Calculated properties

r2SCAN+rVV10 gives SiH4 adsorbed on bare amorphous Al2O3 (coverage 0.90 per nm², intact) (remark: one small patch, and a learned potential made the glass; at best metastable, as a reacted form is lower in r2SCAN+rVV10) a min. d(H–Al), adsorbate H to surface Al of 2.05 Å and a largest change in d(Si–H) from the free to the adsorbed molecule of 0.028 Å.